r2SCAN meta-GGA gives rhombohedral Sc4Co2RhZn in R-3m an elastic constant (C11) of 177 GPa, an elastic constant (C12) of 64.5 GPa, an elastic constant (C13) of 62.2 GPa, an elastic constant (C33) of 186 GPa, an elastic constant (C44) of 60.1 GPa and an elastic constant (C14) of -1.7 GPa.